Computed values

Formula & Symmetry & Case & Theory & Remark & Result \\
\hline
Ni(CO) adsorbed on Al/Ni-terminated NiAl(110) precovered with 4.3 Al(CH3) per nm² & - & 0.94 nm² cell & r²SCAN+rVV10//rev-vdW-DF2 & the same calculation in rev-vdW-DF2 missed its lab check on clean surfaces & formation energy (against Ni(s), CH4(g), H2O(g) and H2(g)) 0.43 eV; change in adsorption energy from the clean surface (positive if weaker) -1.92 eV \\
aminated monoclinic HfO2(001) bearing 3.8 μ-NH2 and 3.8 μ-OH per nm² & - & band of the scissor of NH2 bonded to two Hf (2 modes per cell) at the reacting site before the step N-H* + MoO2Cl2 → N-MoO2Cl* + HCl, computational cell 1.1 nm² in area & PBEsol & not checked against measurements & infrared intensity (per cell, field normal to the surface) 45 km/mol \\
β-gallium(III) oxide & C2/m, #12 & Ir atom occupying a Ga lattice site, 6-fold O-coordinated Ga site, mean distance 2.00 Å, total magnetic moment 1 μB for q = +1 and 0 μB for q = 0 & r²SCAN & the host also self-traps holes; such barriers missed their lab check, and real ones can be far lower & classical capture barrier from the configuration-coordinate curves (hole capture at charge 0) 0.31 eV; Marcus capture barrier (hole capture at charge 0) 0.30 eV \\
short-circuited Ru(0001)/HfO2(111)/Ru(0001) capacitor with a polar Pca2_1 film & - & 6 cation planes thick, hcp Ru strained to fit the film, abrupt single-domain model, polarization counted from cubic fluorite, with 1 O added for each outermost cation at its top interface, polarized away from the top interface & r²SCAN+rVV10 & not checked against measurements & shift of the top interface's electron barrier from the stoichiometric interface's 0.89 eV \\
short-circuited TiB2(0001)/HfO2(001)/TiB2(0001) capacitor with a polar Pca2_1 film and Ti-terminated electrodes & - & 8-cation-layer monodomain film, abrupt interfaces, AlB2-type TiB2 electrodes strained to match, cubic fluorite as the polarization reference & r²SCAN+rVV10 & not checked against measurements & out-of-plane zero-field polarization of the structure in the film's middle (counted from cubic fluorite) 51.0 μC/cm²; electric displacement field in the film's middle 49.9 μC/cm²; out-of-plane strain in the film's middle (relative to the bulk at the same in-plane lattice) 0.1 %; mean out-of-plane polar cation-anion offset in the bulk 0.29 Å \\
Ge(100)-(2×1):SH,H with one SH and one H per dimer and the SH groups aligned along one side of the row & - & reaction S-H* + SiH3(NiPr2) → S-SiH3* + HNiPr2 (first ligand exchange), slab model with a 1.28 nm² lateral cell & ωB97M-V//r²SCAN+rVV10 with a CCSD(T) cluster correction & r2SCAN+rVV10 missed its lab check on barriers & activation barrier (from the adsorbed state) 0.47 eV; transition-state energy (relative to the separated reactants) -0.18 eV; reverse barrier (from the adsorbed products) 0.87 eV; overall barrier (largest rise from any state to a later one, desorption included) 0.50 eV \\
rutile germania & P42/mnm, #136 & vacant Ge site neighboring a Sb atom occupying a Ge lattice site, lowest-energy structure taken separately for each charge & HSEsol & not checked against measurements & lowest principal value of the elastic dipole (positive if it expands the crystal) (charge -3, Fermi level at the valence band top) 13.5 eV; middle principal value of the elastic dipole (positive if it expands the crystal) (charge -3, Fermi level at the valence band top) 20.0 eV; highest principal value of the elastic dipole (positive if it expands the crystal) (charge -3, Fermi level at the valence band top) 25.6 eV \\
amorphous ternary oxide containing indium and gallium in a mole ratio of 1 to 2 & - & O atom (of those within 4 Å) whose 1s level changes most at an O vacancy holding two H (charge 0) & LAK ΔSCF on r²SCAN geometries & not checked against measurements; a learned potential made the glass; some sites include a lasting rearrangement of the glass & core-level O 1s binding-energy shift (relative to its element's mean in the defect-free film, mean over 8 sites) -0.26 eV; core-level O 1s binding-energy shift (relative to its element's mean in the defect-free film, lowest of 8 sites) -0.99 eV; core-level O 1s binding-energy shift (relative to its element's mean in the defect-free film, highest of 8 sites) 0.58 eV; scatter (1σ) of the core-level O 1s binding-energy shift (over 8 sites) 0.48 eV \\
OH on fluorinated h-La2O3(0001) (15.0 F/nm²) & - & not dissociated, surface concentration 0.83E14 cm-2 & r²SCAN+rVV10 & one of several forms of this termination; the surface is metastable, as it has a lower form; a bond of the surface opens & net Bader charge on the adsorbate -0.72 e; vacuum level shift on adsorption -0.36 eV; magnitude of the adsorbate's Hirshfeld spin moment 0.00 μB \\
InAl3P4 & P-43m & Mn on Al's site, an ordered alloy & DD-RSH-CAM & less sure for a partly filled d or f shell; this method missed its lab check & transition level above valence band (+1/0) 0.22 eV; transition level below conduction band (+1/0) 2.33 eV; transition level above valence band (0/-1) 0.47 eV; transition level below conduction band (0/-1) 2.08 eV \\
Y-doped monoclinic Hf0.5Zr0.5O2 (P21/c) with Y on 12.5% of cation sites and charge-compensating vacancies on 3.12% of O sites & - & in-plane cell vectors of the polar phase's (001) plane scaled by +2% biaxial strain, own orientation of lowest energy, one special quasi-random Hf14Zr14Y4O62 cell & HSE06 on r²SCAN+rVV10 geometries & not checked against measurements & energy relative to the polar Pca21 film -67.8 meV per formula unit \\
sixth transition state in the aqueous cleavage of the Si-N bond of Si(NH2)3-NHSi(OH)3 (a cluster model of silicon nitride) by HF with H3O⁺ & - & 3 further explicit waters, etchant at 1 mol/L, its parts already together, associative path; at this point: H transfer & ωB97M-V/SMD//B3LYP-D4 & - & Si-N Wiberg bond order (bond to the leaving group) 0.46; intrinsic atomic orbital charge on the central Si 1.78 e; intrinsic atomic orbital charge on the leaving N -0.95 e \\